First-principles data

Calculations on a peroxide defect formed by hole self-trapping (charge state +2) in a-InGaZnO4 (cooling rate 3 K/ps) (on atoms within a few Å of an O site at the top of the valence band, originally bonded to Ga at 1.86 Å, Zn at 1.88 Å, In at 2.10 Å, Zn at 2.15 Å) with r²SCAN (remark: a learned potential made the glass; not checked against measurements, and a related check on crystals missed; a single hole may be bound too weakly; one site in one model) yield an E_c − ε(2+/1+) of 1.11 eV and an ε(2+/1+) − E_v of 0.37 eV.